First-principles data

| Formula | Space group | System | Method | Density of states within about 0.4 eV of the Fermi level [states/eV per atom] |
|---|---|---|---|---|
| HfZr3N2 | Cmmm, No. 65 | - | DFT-HSE06 | 0.343 |
| SnSb11 | P3m1 | Ga substituting for Sn, 1 in 4 | DFT-r2SCAN | 0.236 |